clean, atomically flat fcc Ir(111), primitive surface mesh
functional: DFT-r2SCAN
remark: not checked against measurements
fraction of electron reflection that is interband: 0.39